Simulation summary

aqueous conversion of [W(OH)2(H2O)4]²⁺ (octahedral, triplet) to [WO(H2O)5]²⁺ (octahedral, singlet), balancing H2O in the liquid state by r²SCAN-D4/SMD//B3LYP-D4 with no outer waters (remark: not checked against measurements) → Gibbs energy change under standard-state conditions at 25 °C 18.7 kJ/mol
regular Al-O bond near the interface of Al2O3 on cation-terminated In0.5Ga0.5As(001), 1.3 Å into the amorphous Al2O3 from interface 1, the upper cation-terminated (001) face of In0.5Ga0.5As against Al2O3, total charge 0, reaction: among the atoms of Al-O + H2, a step that breaks Ga-O, O-Al, O-Al and H-H and forms Ga-H, In-O and O-H by RPBE (remark: one path at one site in one model; the start differs between HSE06 and r2SCAN; not checked against measurements) → initial-state energy, EIS, with the lone neutral site and H2 in the gas phase as the energy zero 0.87 eV
AlN(0001) surface with 3/4 of the topmost Al atoms terminated by NH2 and the remaining 1/4 by NH3, Cl atom (bonded to Al of the surface; accepting 4 H bonds from N) of reacted SiCl4 (split into Cl3H2NSi (with NH2 from the slab, with no bond to the surface) and Cl (on Al)), adsorbed at an areal density of 1.00/nm² by PBEsol ΔSCF on r²SCAN+rVV10 geometries (remark: not checked against measurements; the slab has an unscreened polarization field; other products may be lower) → ΔBE(Cl 2p3/2) vs. Cl bonded to Si in SiCl4(g) -3.72 eV
layered hexagonal (held flat) AlN with Sc on 33.3% of the cation sites, clamped to the wurtzite phase's (0001) plane at +3% biaxial strain, one quasi-random Al32Sc16N48 cell by PBEsol (remark: not checked against measurements) → a-axis lattice parameter 3.366 Å, lattice constant c 4.340 Å
alpha-Al2O3, Ni incorporated on the Al sublattice, lowest-energy structure taken separately for each charge by DD-r²SCAN (remark: not checked against measurements) → algebraically smallest eigenvalue of Pij, the elastic dipole tensor, in the +1 charge state with EF at the valence-band edge (positive if the crystal expands) -3.9 eV, intermediate principal component of the defect elastic dipole in charge state +1, Fermi energy at the valence-band maximum, positive for a defect that expands the host -3.9 eV, largest principal value of the elastic dipole tensor in charge state +1 with the Fermi level at the VBM (positive for lattice expansion) 4.3 eV
gas-phase electron–ZnCl(OAc) collision process yielding the Zn(OAc)⁺ fragment ion, a neutral Cl atom and 2 free electrons by PBE0-D3(BJ)//ωB97X-D3(BJ) (remark: not checked against measurements) → Eth (thermochemical, 0 K) 12.37 eV
gas-phase reaction Ga(OMe)3 + NH3 → Ga(NH2)(OMe)2 + MeOH by ωB97M(2)//PBE0-D3(BJ) (remark: not checked against measurements) → ΔH(298 K) of reaction 15.3 kJ/mol
Si2V (P6_222, no. 180), Si excess of 0.2 at.% by PBEsol + dilute-defect thermodynamics (remark: the same calculation in r2SCAN missed its lab check on diffusion in compounds; a lower path may exist) → apparent activation energy for diffusion parallel to c by the V vacancy mechanism at 300 °C, formation and migration energies combined 4.88 eV, effective activation energy for diffusion along c via the Si antisite-vacancy pair at 300 °C (formation + migration) 4.46 eV
bare (110) face of tungsten, inhibitor layer of butylphosphonic acid (bound by BuPO3H2 → PC4H10O3* + ½ H2), surface cell area 1.48 nm² by rev-vdW-DF2//r²SCAN+rVV10 (remark: r2SCAN+rVV10 missed its lab check on layers' densities and losses) → coverage-dependent reaction energy per added molecule (4 to 4.7 molecules per nm²) -2.33 eV
amorphous HfO2 surface with an OH density of 6.7 nm⁻², reaction [C2H5S]* + HfCp(NMe2)3 → NMe2* + [C2H5S]Hf(C5H5)(NMe2)2 (HfCp(NMe2)3 = (cyclopentadienyl)tris(dimethylamido)hafnium) at a full inhibitor layer of ethanethiol (bound by EtSH + OH* → C2H5S* + H2O; 3.3 per nm²), less one molecule per cell,, in-plane cell area 1.19 nm², pressure of the gas 10 Pa by transition-state theory on rev-vdW-DF2//r²SCAN+rVV10 (remark: not checked against measurements; a lower path may exist; from a constrained structure, not a true saddle; one patch of a glass that a learned potential made; the products lie above the transition state; with estimated vibrations) → Arrhenius activation energy of the surface reaction starting from the adsorbed state at 250 °C 0.99 eV, log10(k/s⁻¹) from the adsorbed state at 250 °C -1.5, log10 of the back-reaction rate constant in s⁻¹ at 250 °C 6.0, log10 of the probability of reaction per gas-surface collision at 250 °C -11.3
t-phase (P42/nmc) ZrO2 with La and Ga dopants on 6.25% and 6.25% of the cation sites and compensating vacancies on 3.12% of the O sublattice, relaxed lattice parameters and positions (zero stress), one Zr28La2Ga2O62 SQS, no configurational averaging by r2SCAN (remark: the same calculation in r2SCAN+rVV10 missed its lab check; the polar phase is strongly distorted) → energy relative to the polar orthorhombic Pca2_1 phase -30.0 meV per formula unit
(100) face of Cu2O with 5.6 bridging OH groups per square nanometer, as a model of natively oxidized copper, against amorphous SiO2 with 4.1 OH groups per square nanometer, initial uptake of HfCl4 after the inhibitor butanethiol (100 Pa; a full layer wherever it stays), precursor partial pressure 10 Pa by transition-state theory on r²SCAN+rVV10 (no better than guessing on published processes) (remark: this method missed its lab check on sticking probabilities; first steps on ideal surfaces, not a film's selectivity; one patch of a glass that a learned potential made; the slab has a lower form; this approach missed its lab check on selectivity; uptake on oxidised Cu may be too low) → log₁₀ of the uptake-rate ratio of oxidized Cu to SiO2 at 150 °C -43.4, log₁₀ of the uptake-rate ratio of oxidized Cu to SiO2 at 250 °C -35.9, log₁₀ of the uptake-rate ratio of oxidized Cu to SiO2 at 350 °C -30.7
the reaction CH3CH2C* → CH3CHC* + H* on Ni-terminated δ-Ni2Si(100) (axes b < a < c) by harmonic transition-state theory on r²SCAN+rVV10//rev-vdW-DF2 (remark: the same calculation in rev-vdW-DF2 missed its lab check on barriers) → log10 of the forward rate coefficient in s⁻¹ at 200 °C 9.9, log10 of the forward rate coefficient in s⁻¹ at 300 °C 10.5, log10 of the forward rate coefficient in s⁻¹ at 400 °C 11.0, log10 of the backward rate constant in site⁻¹ s⁻¹ at 300 °C and unit coverages 9.2
hydroxylated wurtzite ZnO(0001) carrying 5.6 μ-OH per nm², after 1.8 HCl per nm² were adsorbed, 1.08 nm² supercell by r²SCAN+rVV10 (remark: a rebuilt layer, which a real surface needn't reach; the polar slab has an unscreened field) → mean QTAIM (Bader) atomic charge in the starting surface, surface O subsequently bonded to 1 added H -1.25 e, Q_Bader (mean, after modification) of surface O bonded to 1 added H -1.25 e, mean d(O–Zn) of intact back bonds, pre-modification, surface O receiving 1 added H 2.143 Å, average length of the unbroken O–Zn back bonds after surface modification, for surface O atoms with 1 added H attached 2.036 Å
amorphous 5:1:3 indium-gallium-zinc oxide, O atom (of a hydroxyl; neighbours In at 2.16 Å (which has 6 O), In at 2.17 Å (6 O), In at 2.38 Å (5 O); H at 1.003 Å; 1.0 Å from the defect) at interstitial H (charge +1; as a hydroxyl; nearest metals Zn at 2.4 Å, In at 2.7 Å, In at 2.9 Å, In at 2.9 Å and In at 2.9 Å), 1 eV smearing, energy calibration from the experimental ZnO peak position by LAK with a full core hole on r²SCAN geometries (remark: such values missed their lab check; a learned potential made the glass; includes a lasting rearrangement of the glass) → E_onset (O K-edge, σ = 0.25 Mb) 533.02 eV, O K-edge XAS intensity-weighted average energy (IWAE, 528–548 eV) 539.75 eV, 1st peak energy in O K-XANES (of 3 peaks) 534.2 eV, O K-edge XAS peak position (peak 2 of 3) 540.2 eV, oxygen K-edge NEXAFS peak position (3rd peak out of 3) 547.0 eV
Si(100)-(2×1) with two F atoms per dimer, one at each end, O atom (in C7H5CoO2; bonded to C, and to Si of the surface) of reacted CoCp(CO)2 (inserted into a surface Si-Si bond), adsorbed at an areal density of 0.85/nm² by PBEsol ΔSCF on r²SCAN+rVV10 geometries (remark: its lab check passed, but had no case like this; other products may be lower) → oxygen 1s ionisation energy referred to the adsorbate-free surface's vacuum level after calibration against a single measured line 538.15 eV